Computed values

Pt₂PdB (Cmcm, No. 63) was studied in r2SCAN, where its nearest neighbours (Pt–B) equals 2.22 Å and its nearest neighbours (Pd–B) equals 2.27 Å.

Sc2AgAl9 (P4/mmm) was studied in r2SCAN, where its nearest neighbours (Ag–Al) equals 2.84 Å, its nearest neighbours (Al–Al) equals 2.84 Å and its nearest neighbours (Sc–Al) equals 2.88 Å.